Computed values

Crystal & Symmetry & System & Theory & Remark & Result \\
\hline
CVMo & No. 156 & - & PBEsol & - & near-Fermi-level density of states (DOS, window half-width ≈ 0.2 eV) 0.543 states/eV per atom \\
TaNb4Ru5 & P2/m & +0.8% uniaxial strain along [001] & revTPSS & - & near-Fermi-level density of states (DOS, window half-width ≈ 0.2 eV) 0.669 states/eV per atom \\
Al4As3N & No. 221 & with the lattice vectors of Ga4As3N & LAK & doubtful & near-Fermi-level density of states (DOS, window half-width ≈ 0.2 eV) 0.350 states/eV per atom \\
Ta7Cr & No. 166 & - & optB88-vdW & - & near-Fermi-level density of states (DOS, window half-width ≈ 0.2 eV) 1.256 states/eV per atom \\
Ta2W3Nb2 & R-3m & - & HSEsol+SOC & - & near-Fermi-level density of states (DOS, window half-width ≈ 0.2 eV) 0.742 states/eV per atom \\
EuAu & No. 63 & -1.6% (001) biaxial strain & PBEsol & - & near-Fermi-level density of states (DOS, window half-width ≈ 0.2 eV) 2.446 states/eV per atom; mean Fermi speed 1.371 10⁵ m/s; spin polarization around the Fermi energy 75.91 %; largest local magnetic moment (spin contribution) 6.574 Bohr magnetons; strain energy per atom 3.377 meV/atom; average in-plane normal stress (+ tensile, − compressive) -1.062 GPa \\
Ta5Ag & No. 12 & - & HISS & - & near-Fermi-level density of states (DOS, window half-width ≈ 0.2 eV) 0.545 states/eV per atom \\
TiZr2C2 & No. 71 & - & GAM & - & near-Fermi-level density of states (DOS, window half-width ≈ 0.2 eV) 0.536 states/eV per atom \\
MgPt8 & No. 139 & - & vdW-DF-cx & - & near-Fermi-level density of states (DOS, window half-width ≈ 0.2 eV) 0.987 states/eV per atom \\
Co3Pd2Fe3 & No. 156 & - & SCAN+rVV10 & - & near-Fermi-level density of states (DOS, window half-width ≈ 0.2 eV) 0.824 states/eV per atom; spin polarization around the Fermi energy -66.29 %; largest local magnetic moment (spin contribution) 2.919 Bohr magnetons \\
Ta2GaCl6 & No. 12 & -1.5% (001) biaxial strain & rev-vdW-DF2 & - & near-Fermi-level density of states (DOS, window half-width ≈ 0.2 eV) 0.178 states/eV per atom; strain energy per atom 3.198 meV/atom; average in-plane normal stress (+ tensile, − compressive) -1.251 GPa \\
MgPd5Al4 & No. 123 & - & PBEsol & - & near-Fermi-level density of states (DOS, window half-width ≈ 0.2 eV) 0.340 states/eV per atom; G_Hill 47.25 GPa; VRH Young's modulus 127.9 GPa; c11 180.2 GPa; c12 128.1 GPa; c13 131.9 GPa \\
cubic PbVO3 & Pm-3m & - & PBEsol & - & near-Fermi-level density of states (DOS, window half-width ≈ 0.2 eV) 0.362 states/eV per atom; spin polarization around the Fermi energy 17.00 % \\
MgSn2Sb2 & No. 166 & - & r2SCAN & - & near-Fermi-level density of states (DOS, window half-width ≈ 0.2 eV) 0.245 states/eV per atom; G_Hill 25.20 GPa; VRH Young's modulus 63.58 GPa; c11 88.58 GPa; c12 28.93 GPa; c13 27.12 GPa \\
La3B2C2O2 & No. 12 & - & SCAN & - & near-Fermi-level density of states (DOS, window half-width ≈ 0.2 eV) 0.188 states/eV per atom \\
Cd4Cu3 & No. 139 & - & LDA & - & near-Fermi-level density of states (DOS, window half-width ≈ 0.2 eV) 0.259 states/eV per atom \\
LaPdAl & No. 187 & - & optB88-vdW & - & near-Fermi-level density of states (DOS, window half-width ≈ 0.2 eV) 0.878 states/eV per atom; mean Fermi speed 4.175 10⁵ m/s \\
Sc4AsSe3 & No. 65 & +3% uniaxial deformation along [010] & WC & - & near-Fermi-level density of states (DOS, window half-width ≈ 0.2 eV) 0.512 states/eV per atom \\
Ir3Se2Te4 & No. 12 & - & HSE06 & - & near-Fermi-level density of states (DOS, window half-width ≈ 0.2 eV) 0.146 states/eV per atom \\
Ba2CuPd3Zn4 & No. 21 & - & AM05 & - & near-Fermi-level density of states (DOS, window half-width ≈ 0.2 eV) 0.458 states/eV per atom \\
Hf3GeO & No. 63 & -1.2% uniaxial deformation along [100] & r2SCAN & doubtful: the k-mesh, or the interpolation on it, may be too coarse & near-Fermi-level density of states (DOS, window half-width ≈ 0.2 eV) 0.267 states/eV per atom \\
UFe2Si2 & I4/mmm & +0.75% biaxial strain in the (001) plane & PBEsol & - & near-Fermi-level density of states (DOS, window half-width ≈ 0.2 eV) 0.798 states/eV per atom; spin polarization around the Fermi energy -6.07 %; largest local magnetic moment (spin contribution) 0.503 Bohr magnetons; strain energy per atom 1.956 meV/atom; average in-plane normal stress (+ tensile, − compressive) 2.963 GPa \\
Sc4P3S & Cmmm & - & vdW-DF-C09 & - & near-Fermi-level density of states (DOS, window half-width ≈ 0.2 eV) 0.212 states/eV per atom \\
MoCu & No. 51 & - & PBEsol & - & near-Fermi-level density of states (DOS, window half-width ≈ 0.2 eV) 0.744 states/eV per atom; mean Fermi speed 3.975 10⁵ m/s \\
GaAlNBi & No. 31 & - & SCAN & - & near-Fermi-level density of states (DOS, window half-width ≈ 0.2 eV) 0.291 states/eV per atom \\
LuCr2Ga2 & No. 139 & - & MS1 & - & near-Fermi-level density of states (DOS, window half-width ≈ 0.2 eV) 0.525 states/eV per atom; largest local magnetic moment (spin contribution) 3.015 Bohr magnetons \\
ZrZnPbAl & Pmmm & - & MS-B86bl & - & near-Fermi-level density of states (DOS, window half-width ≈ 0.2 eV) 0.445 states/eV per atom \\
NbAg3 & No. 129 & - & r2SCAN+rVV10 & - & near-Fermi-level density of states (DOS, window half-width ≈ 0.2 eV) 0.423 states/eV per atom \\
Ni3Au & No. 139 & with the lattice vectors of Ni3Cu & r2SCAN & - & near-Fermi-level density of states (DOS, window half-width ≈ 0.2 eV) 1.256 states/eV per atom; spin polarization around the Fermi energy -76.53 %; largest local magnetic moment (spin contribution) 0.611 Bohr magnetons \\
Sc2ZrAs3 & I4/mmm & - & HSE06 & - & near-Fermi-level density of states (DOS, window half-width ≈ 0.2 eV) 0.229 states/eV per atom \\
NiCuAl2 & No. 67 & - & HSE06 & - & near-Fermi-level density of states (DOS, window half-width ≈ 0.2 eV) 0.231 states/eV per atom \\
Ti4AuIn3 & No. 123 & - & optB88-vdW & - & near-Fermi-level density of states (DOS, window half-width ≈ 0.2 eV) 0.890 states/eV per atom \\